With r²SCAN, we obtain for beta-Gd2Mo3O12 (space group P-421m, no. 113) a bulk modulus of 62 GPa. Calculations on Bi1 C4 Y8 (space group C2/m, no. 12) with r²SCAN yield a net magnetic moment of 0.27 μB/atom. Calculations on Al1 In1 Sr1 (space group C2/m, no. 12) with r²SCAN yield a plasma frequency of 2.64 eV, a rms Fermi velocity of 5.49 ×10⁵ m/s, a resistivity times mean free path of 42.0 ×10⁻¹⁶ Ω m², a lowest plasma frequency of 2.04 eV, a highest plasma frequency of 3.11 eV and a resistivity times mean free path along best axis of 32.6 ×10⁻¹⁶ Ω m². Calculations on Co1 Ni1 Sc2 (space group Fm-3m, no. 225) with r²SCAN yield a permittivity at 633 nm (ε1) of -0.47 and a permittivity at 633 nm (ε2) of 13. With r²SCAN+U shifted to the HSE06 gap, we obtain for Co1 H1 O5 P1 (space group P-1, no. 2) a calculated onset above band gap of 0.16 eV, an onset of direct absorption at 10 per μm of 2.33 eV, a direct absorption at 589 nm of 0.020 per μm and an efficiency of an ideal solar cell 0.5 μm thick by direct absorption of 17.3 %. Calculations on Ag1 S7 Si1 Sm3 (space group P63, no. 173) with r²SCAN yield a mean electron effective mass of 0.98 m_e. With r²SCAN, we obtain for YNi2Zn4 (space group P42/mnm) a formation energy of -0.34 eV/atom. Calculations on P4 V5 (space group I4/m, no. 87) with r²SCAN yield a formation energy of -0.83 eV/atom. Calculations on Ga1 O2 Sn1 (space group R-3m, no. 166) with r²SCAN yield a resistivity times mean free path along worst axis of 187 ×10⁻¹⁶ Ω m². With r²SCAN, we obtain for Nb2 Ru4 Zn3 (space group P-3m1, no. 164) a formation energy of -0.28 eV/atom. Calculations on Ge2 Pt5 Y1 (space group Immm, no. 71) with r²SCAN yield a nearest neighbours (Pt–Ge) of 2.39 Å and a nearest neighbours (Y–Ge) of 3.14 Å. Calculations on Cu3 La3 Ni2 (space group Cmcm, no. 63) with r²SCAN yield an electrons per atom (filled shells, La 5d) of 2.3, a band centre from the Fermi level (filled shells, La 5d) of -2.17 eV, an electrons per atom (filled shells, La 4f) of 0.2, a band centre from the Fermi level (filled shells, La 4f) of -1.81 eV, an electrons per atom (filled shells, Ni 3d) of 8.9 and a band centre from the Fermi level (filled shells, Ni 3d) of -1.67 eV. Calculations on Sm(NH2SO3)3·H2O (space group P-1, no. 2) with r²SCAN+rVV10 (remark: 4f levels left out) yield an energy above hull of 73 meV/atom and a density of 2.92 g/cm³. Calculations on SrAgSb2 (space group Pnma) with r²SCAN+rVV10 yield a resistivity times mean free path along worst axis of 41.2 ×10⁻¹⁶ Ω m². Calculations on Cu3 La1 Se3 (space group R-3, no. 148) with r²SCAN yield an energy above hull of 38 meV/atom, a cohesive energy of 4.23 eV/atom and a density of 6.34 g/cm³. Calculations on Co3 Mg1 Na2 O8 (space group C2/m, no. 12) with r²SCAN+U yield a formation energy of -1.49 eV/atom. With r²SCAN+rVV10, we obtain for C10H6CdN12 (space group I41/amd, no. 141) an electrons per atom (filled shells, H 1s) of 0.7 and a band centre from the valence band top (filled shells, H 1s) of -5.76 eV. Calculations on Al2 La3 O9 Sc1 (space group P-3m1, no. 164) with r²SCAN yield a field gradient Vzz (Sc) of -0.85 ×10²¹ V/m², a field gradient's asymmetry (Sc) of 0.00, a quadrupole coupling size (Sc) of 4.54 MHz, a highest NQR line (Sc) of 0.974 MHz, a field gradient Vzz (Al) of 0.117 ×10²¹ V/m² and a field gradient's asymmetry (Al) of 0.00. Calculations on Co1 Ga5 Rh6 (space group Immm, no. 71) with r²SCAN + spin-orbit coupling yield an orbital moments (spins along c, Co) of 0.105 μB and an orbital moments (spins along b, Co) of 0.099 μB. With r²SCAN, we obtain for Ba1 Ca1 Ge3 (space group Cmcm, no. 63) an electrons per atom (filled shells, Ba 5p) of 6.0, a band centre from the Fermi level (filled shells, Ba 5p) of -13.69 eV, an electrons per atom (filled shells, Ge 4s) of 1.6, a band centre from the Fermi level (filled shells, Ge 4s) of -8.21 eV, an electrons per atom (filled shells, Ge 4p) of 3.3 and a band centre from the Fermi level (filled shells, Ge 4p) of -2.39 eV. With r²SCAN, we obtain for Ga4 Mg4 Sr1 (space group P42/nmc, no. 137) a mean Bader basin volume (Sr) of 22.8 Å³, a mean Bader basin volume (Mg) of 7.7 Å³ and a mean Bader basin volume (Ga) of 37.7 Å³. Calculations on Ag1 Se1 Sn1 (space group P21/c, no. 14) with r²SCAN+rVV10 yield an interband ε2 (3 eV) of 18 and an interband ε2 (5 eV) of 6.6. Calculations on Al1 Mo1 O6 V1 (space group P42nm, no. 102) with r²SCAN+U yield a volume of 9.9 Å³/atom. Calculations on Ge2 K1 O9 V3 (space group P63/mmc, no. 194) with r²SCAN+U shifted to the HSE06 gap yield a refractive index at 589 nm (across c) of 1.98 and a refractive index at 589 nm (along c) of 1.76.